Within GGA-PBEsol, orthorhombic LaYMnRh2 in Pmmn (2/2 superlattice) is found to have a formation energy of -0.5 eV atom⁻¹.

Within LAK, monoclinic Fe3Co3Ni2 in P2/m (1/1 superlattice) is found to have a total magnetic moment per atom of 1.9 μB/atom.

Within PBEsol+DMFT, orthorhombic TiAu5 in Cmmm is found to have a largest screened d-shell local moment in the paramagnetic phase of 0.668 Bohr magnetons, a maximum equal-time d-shell moment of 1.736 Bohr magnetons and a quasiparticle mass enhancement of 1.451.

monoclinic Pd3Pt3Cu4 in P2/m (1/1 superlattice) was studied in rMS-RPBEl (remark: doubtful: it includes the strain energy of another functional's geometry), where its formation energy equals -0.1 eV atom⁻¹.

Within SevenNet-l3i5 (machine-learned potential), tetragonal Zn2VSe4 in I-4 is found to have an atomic volume of 25 A^3/atom.

Within SevenNet-0 (machine-learned potential), trigonal NaCuMnTeSe in P3m1 (1/1 superlattice) is found to have a formation energy of -0.5 eV atom⁻¹.

Within GGA-PBEsol, delafossite AgAlO2 in R-3m is found to have a conduction-band effective mass of 0.50 m₀.

orthorhombic Ta5V5Cu2 in Pmma (2/2 superlattice) was studied in r²SCAN+SOC, where its density of electronic states g(E) within roughly 0.4 eV on either side of the Fermi level equals 1.127 states/eV per atom.

Within GGA-PBEsol, RuRhCo in Pmm2 is found to have a total magnetic moment per atom of 0.5 μB/atom.

Within MACE-MPA-0 (machine-learned potential), monoclinic Pb2CdSnSe2S2 in P2/m (2/2 superlattice) is found to have an atomic volume of 26 A^3/atom.

Within GGA-PBEsol, Zr2Rh in I4/mmm is found to have a formation energy of -0.6 eV atom⁻¹.

monoclinic ordered Ba0.5Ca0.5ZnBiH in Pm (2/2 superlattice) was studied in HSE06 hybrid DFT, where its average distance between Ba and its 3 nearest neighbours equals 2.742 Å and its average distance between Ca and its 3 nearest neighbours equals 2.554 Å.

Ga2VPO8 in P-4 (2 + 2 superlattice) was studied in HSE06 hybrid DFT, where its calculated band gap Eg equals 5.2 eV.

orthorhombic CuAgP2N4 in P2221 (2/2 superlattice) was studied in rSCAN, where its calculated band gap Eg equals 2.0 eV.

orthorhombic LaSc2Si in Cmcm was studied in HSE06 hybrid DFT (remark: doubtful: it includes the strain energy of another functional's geometry), where its formation energy equals -0.5 eV atom⁻¹.

orthorhombic Gd2VAsO8 in Pmma (2/2 superlattice) was studied in r2SCAN meta-GGA (remark: doubtful), where its mh* (harmonic average over directions) equals 2.054 m₀.